Q: What does r2SCAN+U give for iron microcline (KFeSi3O8)?
A: The cell volume per atom is 14.6 Å³ per atom.

Task: estimate the r2SCAN meta-GGA result for Ni5Ta11O32 [Cmmm] (remark: the magnetic order is undecided).
Answer: site magnetic moment (max.) 1.64 μB, magnetic polarization J 0.19 T, unsigned degree of spin polarisation at E_F 100 % and E(lowest non-FM order) − E(FM) 1 meV per magnetic atom

Task: estimate the r2SCAN meta-GGA result for cubic Al1 Au1 Hf1 [No. 216].
Answer: calculated band-gap energy 0.81 eV

Q: What does r2SCAN with spin-orbit coupling, ΔSCF scaled to measurement give for monoclinic In1 O6 Sr2 Ta1 [No. 14] (ion: Bi3+, site: In)?
A: The A-band (¹S_0 → ³P_1) absorption energy E_A of trivalent bismuth is 3.57 eV.